Computed values

formula  symmetry  case  method  remark  surface energy [J/m^2]
Ga2Co2Ge  P-3m1  (10-10) facet, 13.7-Å-thick slab  HSE06 hybrid DFT  doubtful: it includes the strain energy of another functional's geometry  1.89
ZrTiCrN3  I4mm  (110) facet, 8.7-Å-thick slab  r2SCAN+rVV10  doubtful: it includes the strain energy of another functional's geometry  1.44
ZnCaBa  P4/nmm  (101) facet, 11.1-Å-thick slab  DFT-LDA  doubtful: it includes the strain energy of another functional's geometry  0.85
Ga6FeY2  Fm-3m  (111) facet, 9.9-Å-thick slab  PET-OMat-S (machine-learned potential)  -  0.98
Nb2Si  I4/mcm  (100) facet, 9.2-Å-thick slab  HSE06 hybrid DFT  doubtful: it includes the strain energy of another functional's geometry  3.17
Pt4Co2Fe3  C2/m  (001) facet, 15.0-Å-thick slab  DFT (PBEsol)  -  2.42
In2SeS  Pmn2_1  (110) facet, 11.4-Å-thick slab  DFT-LDA  doubtful: it includes the strain energy of another functional's geometry  0.87
Au4RhY5  P4/mmm  (101) facet, 10.3-Å-thick slab  PET-OMAD-S (machine-learned potential)  -  1.24
Al3ZnTi2  P6_3/mmc  (10-10) facet, 13.3-Å-thick slab  HSE06 hybrid DFT  doubtful: it includes the strain energy of another functional's geometry  1.76
perovskite HfSrS3  -  (100) facet, 10.6-Å-thick slab  vdW-DF3-opt1  doubtful: it includes the strain energy of another functional's geometry  0.79
Ni5Fe2  C2/c  (110) facet, 8.0-Å-thick slab  HSE06 hybrid DFT  doubtful: it includes the strain energy of another functional's geometry  2.03
In3Rh2  P-3m1  (0001) facet, 16.4-Å-thick slab  HSE06 hybrid DFT  doubtful: it includes the strain energy of another functional's geometry  0.98